{"compound": "wurtzite AlN co-doped with Mg (25% of cation sites) and Si (25% of cation sites)", "system": "stress-free, one quasi-random Al24Mg12Si12N48 cell, single domain", "method": "GGA-PBEsol", "remark": "the same calculation in r2SCAN+rVV10 missed its lab check", "piezoelectric modulus d33 [pm/V]": 6.8, "piezoelectric modulus d31 [pm/V]": -2.8, "piezoelectric modulus d15 [pm/V]": -3.1, "thin-film piezoelectric coefficient d33,f along c, substrate-clamped [pm/V]": 4.96}
{"compound": "hexagonal GaN", "system": "Liᵢ migration, path: the lowest for long-range travel along one line, charge +1", "method": "HSE", "remark": "not checked against measurements", "E_mig [eV]": 1.17, "migration volume ΔVm = ∂Em/∂P [Å^3]": 1.5, "strain derivative of the migration barrier for biaxial strain in the (001) plane (tensile positive) [meV/%]": -91, "change in migration barrier per unit tensile strain, uniaxial stress along [100] [meV/%]": -31}
{"compound": "beta-Si3N4", "space_group": "P63/m", "system": "Ta on Si's site, in the growth that favours it most, with chemical potentials relative to the elements of -1.67 eV for Ta and -1.6 eV for Si", "method": "r2SCAN with HSE06 band edges", "remark": "not checked against measurements", "charge-state +1 formation energy (EF at the VB maximum) [eV]": -0.31, "charge-state 0 formation energy (EF at the VB maximum) [eV]": 2.88, "charge-state -1 formation energy (EF at the VB maximum) [eV]": 7.25, "charge-state -2 formation energy (EF at the VB maximum) [eV]": 12.45, "E_form (EF at midgap) [eV]": 2.57}
{"compound": "elementary step Al(N(CH₃)₂)Cl₂* ⟶ AlCl₂* + N(CH₃)₂* on Al/Ir-terminated IrAl(110)", "method": "rev-vdW-DF2", "remark": "this method puts whole depositions too far uphill", "ΔE_rxn (species adsorbed separately) [eV]": 0.39}
{"compound": "Mg-doped polar orthorhombic Hf₀.₅Zr₀.₅O₂ (Pca2₁) with Mg on 3.12% of cation sites and charge-compensating vacancies on 1.56% of O sites", "system": "(001) film at -2% biaxial strain, one quasi-random Zr16Hf15MgO63 cell, lowest unconstrained path found for polarization reversal in 32 formula units", "method": "LDA", "remark": "not checked against measurements; the path passes a structure below both polar states", "energy barrier for polarization reversal [meV per formula unit]": 30.4}
{"compound": "polar orthorhombic (Pca21) Hf0.5Zr0.5O2 with Cr on 6.25% of the cation sites and compensating vacancies on 1.56% of the O sites", "system": "stress-free, one quasi-random Hf15Zr15Cr2O63 cell, uniform polarization reversal with oxygen crossing the cation planes, through Pbcm", "method": "r2SCAN+rVV10", "volume per cation site at the transition state [Å^3]": 32.29, "theoretical band gap (at the transition state) [eV]": 1.72}
{"compound": "amorphous SiO2 with 2.1 OSiMe3 and 2.1 OH per nm²", "system": "surface Si atom (bonded to O and 2 C, and to O of the adsorbate; 1.2 Å below the adsorbate-free surface's top heavy atom) beside reacted HCOOH (turned into C2H5O2 (with CH3 from the slab, on Si)), coverage 0.69 per nm²", "method": "HSE06 ΔSCF on r2SCAN+rVV10 geometries", "remark": "its lab check passed, but had no case like this; one small patch, and a learned potential made the glass; the surface is metastable, as it has a lower form; other products may be lower", "EB(Si 2p3/2) (adsorbate-free surface E_vac = 0, calibrated to one experimental line) [eV]": 106.29, "Si 2p3/2 binding energy shift relative to the substrate peak [eV]": -2.13}
{"compound": "AuLaGe", "space_group": "P6₃mc", "system": "r2SCAN structure", "method": "LAK + Boltzmann transport with a constant relaxation time", "remark": "the same calculation in r2SCAN missed its lab check on Hall coefficients for a constant mean free path; the mean Hall coefficient's sign depends on the scattering that is assumed; so anisotropic that a polycrystal's value can lie far from the mean", "normal Hall coefficient at 295 K (low field along a, negative for n-type conduction) [×10⁻¹⁰ m³/C]": 99.3, "low-field ordinary Hall coefficient RH at 295 K for B ∥ c [×10⁻¹⁰ m³/C]": 125, "ordinary Hall effect (OHE) coefficient averaged over orientations at 295 K (weak field, negative for electrons) [×10⁻¹⁰ m³/C]": 108}